First-principles data

We ran RPBE//r2SCAN+rVV10 on the ligand transfer F* + HI → I* + HF, which hands I to a top Al atom (originally bonded to 2 O and 2 F) on fluorinated α-Al2O3(0001) with 10.2 F/nm² (periodic surface cell, 1.37 nm² in area) (remark: r2SCAN+rVV10 missed its lab check on barriers; a lower path may exist; the starting site has a lower form) and found that its forward activation barrier starting from the adsorbed reactant is 0.45 eV, its transition state energy with respect to the separated reactants is 0.71 eV and its reverse activation energy from the adsorbed products is 0.08 eV. We ran HSE06-D3(BJ)//r2SCAN+rVV10 on the reaction Si-H* + AlMeCl2 → Si-AlCl2* + CH4 (ligand exchange on a hydrogen-ended surface) on Si(100)-(2×1), with one H on each dimer atom (1.18 nm² cell) (remark: not checked against measurements) and found that its E(TS) − E(adsorbed reactants) is 1.34 eV, its TS energy relative to isolated reactants is 0.54 eV, its reverse activation energy relative to the adsorbed products is 1.54 eV and its overall barrier for reaction and desorption, taken as the largest uphill energy difference from any earlier to any later state is 1.34 eV. When the reaction InMe3 → InMe2* + Me* (dissociative adsorption) on bare Cu2O(111) (simulation box cross-sectional area: 1.24 nm2) is calculated with r2SCAN+rVV10 (remark: this method missed its lab check on barriers; a lower path may exist; a more strongly bound state lies off this path; the gas binds more strongly elsewhere, from where a barrier would be higher; the reference surface relaxed to a lower form; the surface rearranged as it relaxed), the E(TS) − E(adsorbed reactants) is 0.40 eV. When the reaction O-WCl4* + BEt3 → O-WEtCl3* + BEt2Cl (ligand swap with a co-reactant; following O-H* + WCl5 → O-WCl4* + HCl; the grafted W is bonded to one O and one OH of the surface) on low-cristobalite SiO2(101) with 4.9 single silanol groups per square nanometre (slab model with a 1.63 nm² lateral cell) is calculated with HSE06-D3(BJ)//r2SCAN+rVV10 (remark: not checked against measurements; the reference surface relaxed to a lower form), the surface reaction barrier from the adsorbed reactant, E_act is 1.04 eV, the ETS relative to separated reactants is 0.38 eV, the reverse activation energy from the adsorbed products is 0.71 eV and the energetic span of the reaction path, desorption included (largest rise from any state to a later one) is 1.04 eV. We ran ωB97M-V//r2SCAN+rVV10 on the etch step *HfF + HF(g) → *HfF-F + H (on 1 O), where F is shared with Hf (HF splitting its H-F bond; once the site has reacted with 1 HF) on bare amorphous HfO2 (1.19 nm² cell) (remark: not checked against measurements; one patch of a glass that a learned potential made) and found that its forward activation barrier starting from the adsorbed reactant is 0.43 eV, its transition state energy with respect to the separated reactants is -0.14 eV and its activation barrier in the reverse direction is 0.39 eV. When the reaction Sn (second layer) + Si (top layer) → Sn (top layer) + Si (second layer) (direct exchange between the top two layers; the two bonded atoms swap places directly, with no adatom or vacancy to help) on clean Si(001)-2×1 at an in-plane strain of −1.5% (slab model with a 2.29 nm² lateral cell) is calculated with rev-vdW-DF2//r2SCAN+rVV10 (remark: not checked against measurements; a bare dimer is flat rather than buckled in some state; a spin crossing wasn't calculated; a structure isn't fully relaxed; its electronic state is in doubt), the activation energy (largest minimum-to-saddle rise) is 0.88 eV and the Ea,rev (largest minimum-to-saddle rise) is 1.43 eV. When the ligand transfer F* + Ga(NMe2)3 → NMe2* + GaF(NMe2)2, which hands NMe2 to a top Al atom (originally bonded to 6 F) on α-AlF3(01-12) at the hexacoordinated surface site (periodic surface cell, 1.92 nm² in area) is calculated with RPBE//r2SCAN+rVV10 (remark: r2SCAN+rVV10 missed its lab check on barriers; the saddle may be that of another motion), the forward activation barrier starting from the adsorbed reactant is 1.69 eV, the transition state energy with respect to the separated reactants is 1.21 eV, the reverse activation energy from the adsorbed products is 0.95 eV and the effective barrier including desorption, defined as the largest rise from any state to a later state is 1.69 eV. We ran ωB97M-V//r2SCAN+rVV10 on the etch step *GaCl + HF(g) → *GaCl-F + H (on 1 N) (HF splitting its H-F bond) on GaN(0001), with three Cl for every four top Ga atoms (at a site where one Ga atom starts bonded to N at 1.94, N at 1.95, N at 1.97, Cl at 2.17 Å, 1.05 nm² cell) (remark: not checked against measurements; a barrierless path may exist; a higher saddle may lie on the way; the polar slab has an unscreened field; the saddle covers only a later part of the step) and found that its forward activation barrier starting from the adsorbed reactant is 1.56 eV, its transition state energy with respect to the separated reactants is 1.13 eV and its overall activation barrier (maximum energy increase from any state to a subsequent one) is 1.56 eV. When the reaction GaCH3(g) + H* → GaH(CH3)* (insertion in a surface bond) at a surface Ge atom on hydrogen-terminated Ge(110) surface (slab model with a 1.36 nm² lateral cell) is calculated with HSE06-D3(BJ)//r2SCAN+rVV10 (remark: not checked against measurements), the surface reaction barrier from the adsorbed reactant, E_act is 0.59 eV, the ETS relative to separated reactants is 0.07 eV, the ΔE‡_rev is 1.64 eV and the effective energy barrier (largest climb from any state to any later state on the path) is 0.59 eV. When the etch step (*N)2SiCl2 + HF(g) → (*N)SiCl2F + *NH (HF breaking the Si-N back bond; once the site has reacted with 1 HCl; the site also has a dative bond to *NH2) on β-Si3N4(0001) surface with 6.0 Cl atoms and 6.0 NH groups per nm² (simulation box with 1.50 nm² in-plane area) is calculated with HSE06-D3(BJ)//r2SCAN+rVV10 with a CCSD(T) cluster correction (remark: r2SCAN+rVV10 missed its lab check on barriers; a barrierless path may exist; includes the relief of any strain from the step before), the E(TS) − E(adsorbed reactants) is 0.54 eV, the TS energy relative to isolated reactants is 0.75 eV and the overall reaction barrier, taken as the greatest climb from any state to one after it is 0.75 eV. When the reaction O-InMe(dmp)* + H2O → O-In(OH)(dmp)* + CH4 (co-reactant's ligand exchange; following O-H* + InMe2(dmp) → O-InMe(dmp)* + CH4; the grafted In is bonded to one O and one OH of the surface; dmp = 3-dimethylaminopropyl) on OH-covered bixbyite In2O3(111), bridging OH site density 3.4 per nm² (slab model with a 1.78 nm² lateral cell) is calculated with r2SCAN+rVV10 (remark: this method missed its lab check on barriers; a higher saddle may lie on the way; the barrier may be largely the molecule's release from another site; the saddle covers only part of the step), the surface reaction barrier from the adsorbed reactant, E_act is 1.47 eV, the ETS relative to separated reactants is 0.31 eV and the reverse activation energy from the adsorbed products is 1.32 eV. When the etch step CHF3(g) → CHF2 (on 1 As) + F (on 1 In) (CHF3 breaking its C-F bond) on pristine InAs(110) (simulation box with 1.57 nm² in-plane area) is calculated with rev-vdW-DF2//r2SCAN+rVV10 (remark: not checked against measurements), the E(TS) − E(adsorbed reactants) is 1.24 eV, the TS energy relative to isolated reactants is 1.00 eV, the backward activation energy Ea,b is 1.45 eV and the overall reaction barrier, taken as the greatest climb from any state to one after it is 1.24 eV.